crystal, symmetry, system, functional, remark, result
TaVH, "Fdd2, No. 43", "(010)-oriented surface, 9.1 Å slab", r2SCAN+rVV10, -, mean density of states in a window of roughly ±0.2 eV centred on EF 0.634 states/eV per atom
AuGaS2, "R3m, No. 160", "free-standing 2D crystal, 2-layer slab", PBE+D3(BJ), -, mean density of states in a window of roughly ±0.2 eV centred on EF 0.238 states/eV per atom
palladium (Pd), -, -, rVV10, -, mean density of states in a window of roughly ±0.2 eV centred on EF 2.159 states/eV per atom; average electron speed at the Fermi level 2.828 10⁵ m/s
L10 NiFe, P4/mmm, "(110) surface, 10.5 Å film", LDA, -, mean density of states in a window of roughly ±0.2 eV centred on EF 1.010 states/eV per atom; maximum site-projected spin moment 2.819 Bohr magnetons
ordered Mg0.8Cd0.2Ag, "P4/mmm, No. 123", "(110)-oriented surface, 7.1 Å slab", PBE, -, mean density of states in a window of roughly ±0.2 eV centred on EF 0.365 states/eV per atom
PtPdGeSi, Pmn21, "(100) surface, 5.4 Å film", PBEsol, -, mean density of states in a window of roughly ±0.2 eV centred on EF 0.467 states/eV per atom
TaWS4, "Cm, No. 8", "free-standing 2D crystal, 2-layer slab", PBE+D3(BJ), -, mean density of states in a window of roughly ±0.2 eV centred on EF 0.441 states/eV per atom
rock-salt yttrium bismuthide, "Fm-3m, No. 225", -, WC, -, mean density of states in a window of roughly ±0.2 eV centred on EF 0.152 states/eV per atom; average electron speed at the Fermi level 7.364 10⁵ m/s
ruthenium (Ru), -, "(10-10)-oriented film, ~12 Å thick", AM05, -, mean density of states in a window of roughly ±0.2 eV centred on EF 1.197 states/eV per atom
NiZnAl2, P21/m, "(100) surface, 6.2 Å film", PBE, -, mean density of states in a window of roughly ±0.2 eV centred on EF 0.457 states/eV per atom
CoPt3Ni2, "P4/mmm, No. 123", -, LDA, -, mean density of states in a window of roughly ±0.2 eV centred on EF 1.428 states/eV per atom; near-EF spin polarization -43.69 %; maximum site-projected spin moment 1.792 Bohr magnetons
ordered W0.5Mo0.5Si2, "Cmmm, No. 65", -, LDA, -, mean density of states in a window of roughly ±0.2 eV centred on EF 0.082 states/eV per atom
Li3N-type sodium nitride, -, -, RPBE+D3, doubtful, mean density of states in a window of roughly ±0.2 eV centred on EF 0.106 states/eV per atom
TaWGeSi3, "Amm2, No. 38", -, MS2, -, mean density of states in a window of roughly ±0.2 eV centred on EF 0.241 states/eV per atom
TiMoN2, "P-6m2, No. 187", -, PBEsol, -, mean density of states in a window of roughly ±0.2 eV centred on EF 0.346 states/eV per atom; average electron speed at the Fermi level 2.081 10⁵ m/s; VRH shear modulus G 228.2 GPa; Hill Young's modulus EH 557.3 GPa; second-order elastic constant C11 616.0 GPa; second-order elastic constant C12 206.0 GPa
RuCuAl2, P4/mmm, "(110) surface, 4.3 Å film", LDA, -, mean density of states in a window of roughly ±0.2 eV centred on EF 0.592 states/eV per atom